Calculations on Rb₂BaPtO₄ in I-4m2, tetragonal with r2SCAN+D3(BJ)-ATM yield a formation energy per atom of -1.57 eV/atom. Calculations on HfIr5Al4 in P4/mmm with r²SCAN yield a formation energy per atom of -1.05 eV/atom. Calculations on GaAlNSb in R3m, rhombohedral with r²SCAN yield a formation energy per atom of -0.29 eV/atom. Calculations on ZrPtIn in P-62m, hexagonal with SevenNet-0 (machine-learned potential) yield a formation energy per atom of -0.79 eV/atom. With r²SCAN, we obtain for K₂RuZnC₆N₆ in Fm-3m, cubic a formation energy per atom of -0.23 eV/atom. With r2SCAN+D3(BJ)-ATM, we obtain for Na₅Li₃S₄ in Pm, monoclinic a formation energy per atom of -1.38 eV/atom. Calculations on HfVSi₂C₄ in P3m1, trigonal with TPSS (remark: doubtful: it includes the strain energy of another functional's geometry) yield a formation energy per atom of -0.11 eV/atom. Calculations on SrAgPdSi₂ in I-4m2, tetragonal with r²SCAN yield a formation energy per atom of -0.51 eV/atom. Calculations on NaTaN₂ in I-42d, tetragonal with LAK yield a formation energy per atom of -1.18 eV/atom. Calculations on Li₂SiSe₃ in Imm2, orthorhombic with SevenNet-0 (machine-learned potential) yield a formation energy per atom of -0.87 eV/atom. Calculations on RbAgSe in P6₃/mmc, hexagonal with r²SCAN yield a formation energy per atom of -0.82 eV/atom. With HSE, we obtain for CaCu₄In in F-43m, cubic (remark: doubtful: it includes the strain energy of another functional's geometry) a formation energy per atom of -0.19 eV/atom. Calculations on AgCuZnPbSe₄ in I-4, tetragonal with r²SCAN yield a formation energy per atom of -0.38 eV/atom. With SevenNet-l3i5 (machine-learned potential), we obtain for SrCu in R-3m, rhombohedral a formation energy per atom of -0.12 eV/atom. With optB88-vdW, we obtain for ScGe₂SbTe₅ in Cm, monoclinic a formation energy per atom of -0.41 eV/atom. With PET-OMAD-S (machine-learned potential), we obtain for BaAuZn₂ in R3m, rhombohedral a formation energy per atom of -0.36 eV/atom. Calculations on SnGeSi in Imm2, orthorhombic with SevenNet-l3i5 (machine-learned potential) yield a formation energy per atom of 0.06 eV/atom. With HSE, we obtain for LaZnAsO in R-3m, rhombohedral (remark: doubtful: it includes the strain energy of another functional's geometry) a formation energy per atom of -1.99 eV/atom. Calculations on YNbO₄ (yttrium niobate) in Cmmm, orthorhombic with HSE yield a formation energy per atom of -3.21 eV/atom. Calculations on Cd₂HgZn₂Te₅ in R3m, rhombohedral with HSE yield a formation energy per atom of -0.52 eV/atom. Calculations on RbK₄AuP₂ in R-3m, rhombohedral with WC (remark: doubtful: it includes the strain energy of another functional's geometry) yield a formation energy per atom of -0.36 eV/atom. Calculations on SrBi₂In₂O₇ in R32, rhombohedral with MS-PBEl yield a formation energy per atom of -1.44 eV/atom. With GGA-PBEsol, we obtain for Ga₂SbSe in P4/mmm, tetragonal a formation energy per atom of -0.20 eV/atom. With LDA, we obtain for K2SnTaO6 in Fm-3m a formation energy per atom of -2.37 eV/atom. Calculations on TaNb4VC3 in P3m1 with GGA-PBEsol yield a formation energy per atom of -0.54 eV/atom. Calculations on BiTaO₄ (bismuth tantalate) in I4₁/a, tetragonal with WC yield a formation energy per atom of -2.29 eV/atom. Calculations on TaRuIrCo in Pmmm with PET-OMat-S (machine-learned potential) yield a formation energy per atom of -0.38 eV/atom. Calculations on W2Ta3 in C2/m with HSE yield a formation energy per atom of -0.06 eV/atom. With PBEsol+D3(BJ), we obtain for CaZnHgF₆ in Imm2, orthorhombic (remark: doubtful: it includes the strain energy of another functional's geometry) a formation energy per atom of -2.50 eV/atom. Calculations on SrMgAgSn2 in I-4m2 with GGA-PBEsol yield a formation energy per atom of -0.46 eV/atom. Calculations on MgPt₂In in I4/mmm, tetragonal with GGA-PBEsol yield a formation energy per atom of -0.67 eV/atom. With r2SCAN+SOC, we obtain for Zr₃Zn in I4/mmm, tetragonal a formation energy per atom of -0.13 eV/atom.